bcc Mo symmetric tilt Σ9 (221)/[1-10] GB with Ni solute, solute at its minimum-energy site, area per solute 0.89 nm² by r2SCAN meta-GGA → nearest Mo neighbour distance from the Ni solute 2.37 Å, Bader partial charge of the Ni impurity atom -0.72 e, Ni solute Voronoi volume 13.9 Å^3